Simulation summary

HSE06 gives KYIn2Br6 in R3 an incompressibility of 12 GPa.
MACE-MPA-0 (machine-learned potential) gives Ti4N2PAs in P-6m2 (remark: without LO-TO splitting) a highest optical phonon frequency at Γ of 498 cm-1.
SOGGA gives intermetallic HfCu in P4/nmm a V/N of 16.2 Å3/atom.
PBEsol predicts that Cs2NaSbSe4 in I-42m has an arithmetic mean of the Voigt and Reuss shear moduli of 5.20 GPa, a Hill Young's modulus EH of 13.97 GPa, a c11 of 30.85 GPa, a c12 of 7.64 GPa and a c13 of 5.34 GPa.
HSE06 predicts that strontium platinum hydride (Sr2PtH4) in I4/mmm (+1% biaxial strain in the (001) plane) has an ε⊥ (normal to the (001) plane) of -0.526 %.
LDA gives zinc gallium germanide (Zn4GaGe) in Pmmm (remark: doubtful: it includes the strain energy of another functional's geometry) a formation energy per atom of 0.12 eV per atom.
PBEsol gives intermetallic LuY3Ag2 in P4/mmm (remark: without LO-TO splitting) a highest optical phonon frequency at Γ of 147 cm-1.
SevenNet-l3i5 (machine-learned potential) predicts that Ca2RuZn6 in P-3m1 has an arithmetic mean of the Voigt and Reuss shear moduli of 16.76 GPa, a Hill Young's modulus EH of 45.95 GPa, a c11 of 81.15 GPa, a c12 of 41.47 GPa, a c13 of 51.05 GPa and a c33 of 87.09 GPa.